## SrO-terminated tetragonal SrTiO3(001), initially clean, with 0.8 HCl nm⁻² adsorbed, 1.21 nm² supercell
r2SCAN+rVV10 results
remark: from a provisional projection
ICOHP(Cl-Sr), mean for added Cl bonded to 2 Sr: -0.90 eV
avg. Cl-Sr bond order from ICOBI, added Cl on 2 Sr: 0.14